Simulation summary

At the LAK on r2SCAN geometries level, an O atom (bonded to 2 In and 1 Ga; 3.06 Å from the defect) at an O vacancy holding one H (charge -1; as H on metal; the missing O was bonded to 2 In and 1 Ga; nearest metals Ga at 1.9 Å, In at 2.1 Å, In at 2.3 Å, In at 3.2 Å and Ga at 3.3 Å) in amorphous InGaO_x (In/Ga = 2/1) (remark: such values missed their lab check; a learned potential made the glass; metals trap two of the electrons, and in HSE06 such forms are almost never as stable as charge +1) shows a ¹⁷O quadrupole coupling constant (C_Q) of 3.65 MHz.
According to r2SCAN, an O atom (bonded to 3 In and 1 Zn at 2.04 to 2.22 Å) in amorphous InZnO_x (In/Zn = 5/1) (defect-free, melt-quenched sample 5) (remark: such values missed their lab check; a learned potential made the glass; the sign means little, as η is near 1) has a ¹⁷O quadrupole coupling constant (C_Q) of 2.31 MHz and an asymmetry parameter η of the electric field gradient tensor of 0.97.
According to r2SCAN, an O atom (bonded to 2 Ga and 2 Zn; to 1 Ga and 2 Zn without the defect; 2.84 Å from the defect) at an O vacancy holding one H (charge +1; as H on metal; the missing O was bonded to 3 Ga; nearest metals Ga at 1.9 Å, Ga at 2.4 Å, Ga at 2.8 Å, Zn at 2.9 Å and Zn at 3.4 Å) in amorphous Ga-Zn oxide (Ga:Zn = 1:1) (remark: such values missed their lab check; a learned potential made the glass; the sign means little, as η is near 1) has a ¹⁷O quadrupole coupling constant (C_Q) of 1.30 MHz and an asymmetry parameter η of the electric field gradient tensor of 0.93.
According to LAK on r2SCAN geometries, an O atom (neighbours Ga at 1.86 Å (which has 4 O), Ga at 1.91 Å (4 O), In at 2.11 Å (5 O); 3.36 Å from the defect) at an O vacancy holding one H (charge +1; as H on metal; the missing O was bonded to 1 In and 2 Ga; nearest metals Ga at 1.8 Å, In at 1.9 Å, Ga at 2.8 Å, Ga at 3.3 Å and Ga at 3.4 Å) in amorphous InGaZnO_x (In/Ga/Zn molar ratio 2/3/1) (remark: such values missed their lab check; a learned potential made the glass) has a ¹⁷O quadrupole coupling constant (C_Q) of 4.95 MHz and an asymmetry parameter η of the electric field gradient tensor of 0.22.
According to LAK on r2SCAN geometries, an O atom (bonded to 4 Ga; 3.27 Å from the defect) at an O vacancy (charge 0; the missing O was bonded to 3 Ga; nearest metals Ga at 1.6 Å, Ga at 1.7 Å, Ga at 2.3 Å, Ga at 3.2 Å and Ga at 3.3 Å) in amorphous GaZnO_x (Ga/Zn = 5/1) (remark: such values missed their lab check; a learned potential made the glass; includes a lasting rearrangement of the glass) has a ¹⁷O quadrupole coupling constant (C_Q) of -2.44 MHz.
At the LAK on r2SCAN geometries level, an O atom (bonded to 2 Ga and 2 Zn; 3.33 Å from the defect) at interstitial H (charge -1; as a hydroxyl; nearest metals Ga at 2.4 Å, Zn at 2.7 Å, Ga at 2.7 Å, Ga at 3.0 Å and Zn at 3.1 Å) in amorphous GaZnO_x (Ga/Zn = 2/1) (remark: such values missed their lab check; a learned potential made the glass; metals trap two of the electrons) shows a ¹⁷O quadrupole coupling constant (C_Q) of 2.07 MHz.
At the r2SCAN level, an O atom (bonded to 3 Ga and 1 Zn at 1.89 to 2.26 Å) in amorphous In-Ga-Zn oxide (In:Ga:Zn = 1:4:1) (defect-free, quenched sample 8) (remark: such values missed their lab check; a learned potential made the glass; the sign means little, as η is near 1) shows a ¹⁷O quadrupole coupling constant (C_Q) of 2.73 MHz and an asymmetry parameter η of the electric field gradient tensor of 0.90.
According to HSE06 on r2SCAN geometries, an O atom (bonded to 1 In and 2 Ga at 1.85 to 2.21 Å) in amorphous InGaO_x (In/Ga = 1/2) (defect-free, melt-quenched sample 6) (remark: such values missed their lab check; a learned potential made the glass) has a ¹⁷O quadrupole coupling constant (C_Q) of 5.38 MHz.
At the HSE06 on r2SCAN geometries level, an O atom (bonded to 4 In at 2.04 to 2.31 Å) in amorphous InZnO_x (In/Zn = 2/1) (defect-free, melt-quenched sample 5) (remark: such values missed their lab check; a learned potential made the glass) shows a ¹⁷O quadrupole coupling constant (C_Q) of -2.19 MHz.
According to r2SCAN, an O atom (bonded to 1 In and 2 Ga; 3.24 Å from the defect) at interstitial H (charge +1; as a hydroxyl; nearest metals Ga at 2.3 Å, Ga at 2.5 Å, In at 2.8 Å, Ga at 2.8 Å and In at 3.3 Å) in amorphous InGaO_x (In/Ga = 1/5) (remark: such values missed their lab check; a learned potential made the glass; includes a lasting rearrangement of the glass) has a ¹⁷O quadrupole coupling constant (C_Q) of 3.16 MHz and an asymmetry parameter η of the electric field gradient tensor of 0.64.